Computed values

| Crystal | Space group | System | Theory | Result |
|---|---|---|---|---|
| VMg3O4 | Pm-3m, no. 221 | Cr atom occupying a vanadium lattice site, 1 in 4 | r2SCAN | net μ_spin per cell 0.998 μ_B; maximum spin magnetic moment on a single atom 3.626 μ_B |
| Bi3Ag4Ba2Sb | C222, no. 21 | - | PBEsol | unit cell dimension a 6.924 angstrom; cell length b 6.963 angstrom; c 11.54 angstrom |